Computed values

formula & case & functional & remark & log10 of the equilibrium fractional coverage by the intact molecule, ignoring reactions (250 °C) \\
\hline
amorphous SiO$_2$ with 4.1×10¹⁴ OH/cm² & H2 adsorbed on a full inhibitor layer of (diethylamino)trimethylsilane (bound by SiMe3(NEt2) + H* → SiC3H9* + C4H11N; 2.8 per nm²), 1.45 nm² cell, gas at 10 Pa & transition-state theory on optB88-vdW//r2SCAN+rVV10 & r2SCAN+rVV10 missed its lab check on layers' densities and losses; one patch of a glass that a learned potential made; the slab has a lower form & -6.3 \\